First-principles data

Gd2Cu2Sn (space group P4/mbm) by r2SCAN meta-GGA -> incompressibility 79 GPa
Ba3Al2Ge3 (space group Cmcm) by r²SCAN+rVV10 -> incompressibility 35 GPa
Sc2Ti2O7 (space group Fd-3m) by r2SCAN meta-GGA -> incompressibility 211 GPa
ε-Ti2N (space group P42/mnm) by r²SCAN+rVV10 -> incompressibility 220 GPa
Fe2GeO5 (space group Pnnm) by r²SCAN+U -> incompressibility 128 GPa
Sc4GeTe3 (space group I4/mmm) by r2SCAN meta-GGA -> incompressibility 68 GPa
Mg3Cr2Si3O12 (space group Ia-3d) by r2SCAN meta-GGA -> incompressibility 164 GPa
Bi2MnScO6 (space group C2/c) by r2SCAN meta-GGA -> incompressibility 97 GPa
Y3IrGa3 (space group Cmcm) by r2SCAN meta-GGA -> incompressibility 94 GPa
ErNiSn4 (space group Cmmm) by r2SCAN meta-GGA -> incompressibility 74 GPa
Ru3IrO8 (space group Immm) by r2SCAN meta-GGA -> incompressibility 265 GPa
Cu3Ru4O12 (space group Im-3) by r2SCAN meta-GGA -> incompressibility 241 GPa
NaMn2Mo2O10H3 (space group C2/m) by r²SCAN+U -> incompressibility 57 GPa
Y4SiSe3 (space group I4/mmm) by r2SCAN meta-GGA -> incompressibility 79 GPa
ScAu (space group Pm-3m) by r2SCAN meta-GGA -> incompressibility 117 GPa
FeCo7 (space group Fm-3m) by r2SCAN meta-GGA -> incompressibility 206 GPa
Li2VF4 (space group Imma) by r²SCAN+U -> incompressibility 63 GPa
Bi3O3S (space group R-3) by r2SCAN meta-GGA -> incompressibility 30 GPa
MgTiN2 (space group P2/c) by r2SCAN meta-GGA -> incompressibility 198 GPa
Ba3V4O13 (space group C2/c) by r²SCAN+U -> incompressibility 45 GPa
Co2CuGe2 (space group Pmma) by r2SCAN meta-GGA -> incompressibility 175 GPa
LaY5Cu4 (space group P4/mmm) by r2SCAN meta-GGA -> incompressibility 57 GPa
AgGaGeS4 (space group I-4) by r2SCAN meta-GGA -> incompressibility 40 GPa
Sr4PtO6 (space group R-3c) by r²SCAN+rVV10 -> incompressibility 109 GPa